At the r2SCAN+rVV10 level, layered hexagonal (held flat) AlN with Y on 8.33% of the cation sites (clamped to the wurtzite phase's (0001) plane at -1% biaxial strain, one quasi-random Al44Y4N48 cell) shows a mean atomic charge of Al from Bader analysis of 2.52 e, a mean atomic charge of Y from Bader analysis of 1.93 e and a mean atomic charge of N from Bader analysis of -2.47 e.
At the r2SCAN+rVV10 level, layered hexagonal (held flat) AlN with Be on 16.7% of the cation sites and Zr on 16.7% of the cation sites (stress-free, one quasi-random Al32Be8Zr8N48 cell) shows a mean atomic charge of Al from Bader analysis of 2.52 e, a mean atomic charge of Be from Bader analysis of 1.74 e, a mean atomic charge of Zr from Bader analysis of 2.30 e and a mean atomic charge of N from Bader analysis of -2.35 e.